r2SCAN run on Pb4TiO6 in Cc finished: energy of formation = -1.7 eV per atom
r2SCAN+rVV10, from the Fermi surface run on C14 Zn2Mg finished: mean plasma frequency = 5.30 eV
r2SCAN+U run on Ni2GeO4 in Fd-3m finished: mean linear thermal expansion at 300 K in the full quasi-harmonic approximation by r2SCAN+U = 6.1 10⁻⁶/K, share of the positive part of the expansion at 300 K that modes with a negative Grüneisen parameter cancel, by r2SCAN+U = 0.00 %
r2SCAN run on orthorhombic IrSc3 (100) in Pnma, #62 finished: surface energy = 1.3 J/m²
r2SCAN+rVV10 run on tetragonal AlInZnS4 in I-4, #82 finished: bulk modulus = 47 GPa
r2SCAN run on trigonal BaBAsO5 (21-30) in P3121, #152 finished: surface energy = 0.6 J/m²
r2SCAN run on trigonal SnPd2Se3 (0001) in P-3m1, #164 finished: work function = 4.8 eV
a fit to the RPA's screening (on r2SCAN's bands) run on delafossite CuAlO2 in R-3m finished: inverse range of the screening = 1.40 Å⁻¹